Simulation summary

Calculations on VFe₁₄Ge (Cmmm, no. 65) with r2SCAN meta-GGA yield a net spin moment of 2.1 Bohr magnetons per atom.
With r2SCAN meta-GGA, we obtain for Hf₃ZrO (C2/c, no. 15) a net spin moment of 0.0 Bohr magnetons per atom.
With r2SCAN+rVV10, we obtain for Ruddlesden-Popper Sr₂TiO₄ a net spin moment of 0.0 Bohr magnetons per atom.
Calculations on huntite-type NdAl₃(BO₃)₄ with HSE06 hybrid DFT (remark: 4f moments left out) yield a net spin moment of 0.0 Bohr magnetons per atom.
With r2SCAN meta-GGA, we obtain for Cu3NbSe2S2 (Cmm2) a net spin moment of 0.0 Bohr magnetons per atom.
Calculations on Sc₂CuAl₃ (R-3m, no. 166) with GGA-PBEsol yield a net spin moment of 0.0 Bohr magnetons per atom.
Calculations on Pt₂CuIn (P4/mmm, no. 123) with r2SCAN meta-GGA yield a net spin moment of 0.0 Bohr magnetons per atom.
With r2SCAN+rVV10, we obtain for β-VO(SO₄) (Pnma, no. 62) a net spin moment of 0.0 Bohr magnetons per atom.
With r2SCAN meta-GGA, we obtain for AlSiP (R3m) a net spin moment of 0.0 Bohr magnetons per atom.
With HSE06 hybrid DFT, we obtain for CaSnI₄ (C2/m, no. 12) a net spin moment of 0.0 Bohr magnetons per atom.
With r2SCAN meta-GGA, we obtain for La5Pb3As (P63/mcm) a net spin moment of 0.0 Bohr magnetons per atom.
With r2SCAN meta-GGA, we obtain for KPt₂ (Fd-3m, no. 227) a net spin moment of 0.0 Bohr magnetons per atom.
Calculations on CuVO₃ (P-1, no. 2) with r2SCAN+U yield a net spin moment of 0.0 Bohr magnetons per atom.
Calculations on AsTe₂ (C2/m, no. 12) with rev-vdW-DF2 yield a net spin moment of 0.0 Bohr magnetons per atom.
With r2SCAN meta-GGA, we obtain for Nb3AlC2 (P63/mmc) a net spin moment of 0.0 Bohr magnetons per atom.
Calculations on zinc-blende InP (F-43m) with r2SCAN meta-GGA yield a net spin moment of 0.0 Bohr magnetons per atom.